DFT results

| formula | symmetry | case | method | remark | result |
|---|---|---|---|---|---|
| SrMnTeO6 | P312 | neutral Sr interstitial, 27-atom cell | HSE06 | - | theoretical widest band gap in the vicinity of the Fermi level 2.981 eV; theoretical ε(lowest unoccupied) − ε(highest occupied) 2.981 eV; net spin magnetic moment per cell 11 μB; maximum local spin moment 3.442 μB |
| YSc3In2N6 | P-3m1 | - | r2SCANh | - | theoretical widest band gap in the vicinity of the Fermi level 1.954 eV; theoretical ε(lowest unoccupied) − ε(highest occupied) 1.954 eV |
| Rb2NaTlF6 | Fm-3m | neutral Tl antisite on the Rb site, simulation box of 40 atoms | HSE06 | - | theoretical widest band gap in the vicinity of the Fermi level 5.102 eV; theoretical ε(lowest unoccupied) − ε(highest occupied) 5.102 eV |
| Cd2SSe | Pmm2 | - | HSE06 | - | theoretical widest band gap in the vicinity of the Fermi level 1.675 eV; theoretical ε(lowest unoccupied) − ε(highest occupied) 1.675 eV |
| WAlO4 | C2/m | W-site Ir, 1 in every 6 substituted | r2SCAN+D3(BJ)-ATM | doubtful | theoretical widest band gap in the vicinity of the Fermi level 0.678 eV |
| FrNa2Cu3P2 | R-3m | - | r2SCAN+D3(BJ)-ATM | - | theoretical widest band gap in the vicinity of the Fermi level 0.492 eV; theoretical ε(lowest unoccupied) − ε(highest occupied) 0.492 eV |
| Ga5AlN3Sb3 | Cm | neutral Al antisite on the Sb site (site 2 of 2), simulation box of 36 atoms | HSE06 | - | theoretical widest band gap in the vicinity of the Fermi level 0.508 eV; theoretical ε(lowest unoccupied) − ε(highest occupied) 0.508 eV |
| MgIn2SnAs4 | I-42m | Mg-site Zn, 1 in every 4 substituted | DD-r2SCANH | - | theoretical widest band gap in the vicinity of the Fermi level 0.845 eV; theoretical ε(lowest unoccupied) − ε(highest occupied) 0.845 eV |
| ordered In0.875Al0.125Sb | Amm2 | neutral missing In atom (site 2 of 4), simulation box of 32 atoms | r2SCAN+D3(BJ) | - | theoretical widest band gap in the vicinity of the Fermi level 0.325 eV; theoretical ε(lowest unoccupied) − ε(highest occupied) 0.000 eV |
| ordered Mg0.4Zn0.6S | Imm2 | neutral missing Zn atom (site 2 of 2), simulation box of 30 atoms | DD-RSH-CAM | - | theoretical widest band gap in the vicinity of the Fermi level 3.063 eV; theoretical ε(lowest unoccupied) − ε(highest occupied) 0.000 eV; net spin magnetic moment per cell 2 μB; maximum local spin moment 0.432 μB |
| InGa3TeSe3 | P3m1 | Se-site Sb (site 2 of 3), 1 in every 12 substituted | HSE06+D3(BJ) | - | theoretical widest band gap in the vicinity of the Fermi level 0.716 eV; theoretical ε(lowest unoccupied) − ε(highest occupied) 0.000 eV |
| ordered Ga0.625Al0.375N | R3m | - | HSEsol | - | theoretical widest band gap in the vicinity of the Fermi level 3.409 eV; theoretical ε(lowest unoccupied) − ε(highest occupied) 3.409 eV |
| MgCdZn4S6 | P3m1 | neutral missing Zn atom (site 2 of 4), simulation box of 36 atoms | B3LYP | doubtful: the moment doesn't fit the electron count, so bands are partly filled on this k-mesh | theoretical widest band gap in the vicinity of the Fermi level 2.039 eV; theoretical ε(lowest unoccupied) − ε(highest occupied) 0.000 eV; net spin magnetic moment per cell 1 μB; maximum local spin moment 0.266 μB |
| Na2LiRhH6 | Fm-3m | Li-site Pb, 1 in every 4 substituted | HSE06 | - | theoretical widest band gap in the vicinity of the Fermi level 0.963 eV; theoretical ε(lowest unoccupied) − ε(highest occupied) 0.000 eV; net spin magnetic moment per cell 1 μB; maximum local spin moment 0.234 μB |
| SnSb2Te4 | R-3m | Sb-site Co, 1 in every 8 substituted | HISS | - | theoretical widest band gap in the vicinity of the Fermi level 0.605 eV; theoretical ε(lowest unoccupied) − ε(highest occupied) 0.605 eV |
| Sc7AlN8 | P2/m | - | r2SCAN+rVV10 | - | theoretical widest band gap in the vicinity of the Fermi level 0.453 eV; theoretical ε(lowest unoccupied) − ε(highest occupied) 0.453 eV |